1. Mo4S3Se5 (Pm, monoclinic), -0.5% uniaxial strain along [100]: PBE+D3(BJ) calculated band-gap energy 0.74 eV
2. Ge3Si3N8 (Pm), +2% biaxial strain in the (010) plane, other dimensions held: PBE+D3 calculated band-gap energy 3.01 eV
3. ilmenite cadmium metastannate, -0.5% biaxial strain in the (0001) plane: HSE06@PBE calculated band-gap energy 2.73 eV [experiment: unstrained CdSnO3 (ilmenite, R-3): band gap = 3.07 eV]
4. LaRu3Si2 (P6/mmm), +1.5% uniaxial strain along [0001]: DFT (PBEsol) calculated band-gap energy 0.00 eV [experiment: unstrained LaRu3Si2 (phase not stated): band gap = 0 eV (a metal, no gap)]
5. rocksalt scandium nitride: hybrid DFT (HSE06) calculated band-gap energy 0.93 eV [experiment: band gap = 0.9 eV]
6. calcium titanate (Pm-3m, cubic), on the lattice of SrTiO3: PBE+SOC calculated band-gap energy 1.84 eV [experiment: unstrained CaTiO3 (perovskite): band gap = 3.5 eV (approximate value)]
7. Al2InN3 (Cmc21), +3% biaxial strain in the (001) plane, other dimensions held: HSE06@PBE calculated band-gap energy 2.83 eV
8. Ni2Pd3PtSi3 (Amm2, orthorhombic), -1% uniaxial strain along [001]: DFT (PBEsol) calculated band-gap energy 0.00 eV